compound, method, remark, result
one Nb atom on free-standing monolayer 1H-MoSe2 with two neighbouring empty Se columns, r2SCAN+rVV10, this method missed its lab check, "binding strength at the deepest site, measured from the isolated atom (positive if bound) 6.52 eV; transition-state energy for penetration relative to the free atom -5.66 eV; most favorable site energy measured from bulk niobium 0.24 eV; energy of the penetration transition state referenced to bulk Nb 1.10 eV; energy of the most strongly bound site measured from the adatom state on the pristine sheet -4.33 eV; saddle-point energy for permeation through the sheet, relative to an adatom on the pristine sheet -3.47 eV"
single zinc adatom on suspended monolayer TaS2 (1H polytype) without defects, RPBE on rev-vdW-DF2 geometries, the same calculation in r2SCAN+rVV10 missed its lab check, "binding strength at the deepest site, measured from the isolated atom (positive if bound) 0.26 eV; transition-state energy for penetration relative to the free atom 3.29 eV"
"one Ru atom on free-standing monolayer 1H-MoS2 with two S vacancies, one in each face and as close as they can be, at 4% biaxial tension", rev-vdW-DF2 on r2SCAN+rVV10 geometries, the same calculation in r2SCAN+rVV10 missed its lab check, "binding strength at the deepest site, measured from the isolated atom (positive if bound) 6.08 eV; transition-state energy for penetration relative to the free atom -5.13 eV; energy of the most strongly bound site measured from the adatom state on the pristine sheet -2.68 eV; saddle-point energy for permeation through the sheet, relative to an adatom on the pristine sheet -1.72 eV"
single tin adatom on suspended monolayer NbS2 (1H polytype) without defects, r2SCAN+rVV10 on rev-vdW-DF2 geometries, "this method missed its lab check; noisy, as this method makes the sheet falsely magnetic", "binding strength at the deepest site, measured from the isolated atom (positive if bound) 3.84 eV; transition-state energy for penetration relative to the free atom 1.87 eV"